isolated slab with 6 metal-atom layers built from bulk P42/nmc HfO2 in the (110) orientation, indexed on a 3.6 × 3.6 × 5.2 Å cell, with 2 H2O taken up on each face per 26 Å² cell / r2SCAN+rVV10 (remark: this method missed its lab check; it may have no barrier to the lower form; only metastable) / surface energy (mean of both faces, relative to the crystal and free H2O at 0 K) -0.25 J m⁻²
vacuum-separated Hf0.5Zr0.5O2 (001) slab containing 6 cation planes and constructed from the nonpolar orthorhombic structure (space group Pbcn), indexed on a 5.0 × 5.7 × 5.2 Å cell, Hf and Zr in alternate planes, bare / LDA on r2SCAN+rVV10 geometries (remark: not checked against measurements) / surface energy (mean of both faces) 1.80 J m⁻² / ΔE vs. bulk monoclinic (P21/c) 722.7 meV per cation / E(parent bulk) − E(monoclinic P21/c bulk) 194.3 meV per cation / absolute electrostatic potential energy difference between the vacuum regions on either side of the slab 0.00 eV
isolated slab with 5 metal-atom layers built from bulk P42/nmc ZrO2 in the (101) orientation, indexed on a 3.6 × 3.6 × 5.2 Å cell, with 1 × (O replaced by 2 Cl) on each face per 45 Å² cell / r2SCAN on r2SCAN+rVV10 geometries (remark: not checked against measurements) / surface energy (mean of both faces, relative to the crystal and free HCl and H2O at 0 K) 0.51 J m⁻² / formation energy relative to bulk monoclinic P21/c and gas-phase HCl and H2O at 0 K 224.8 meV per cation / E(parent bulk) − E(monoclinic P21/c bulk) 79.8 meV per cation / energy of the exchange reaction between the bare film and HCl, evolving H2O, per O replaced by 2 Cl (negative if exothermic) -2.065 eV / absolute electrostatic potential energy difference between the vacuum regions on either side of the slab 0.00 eV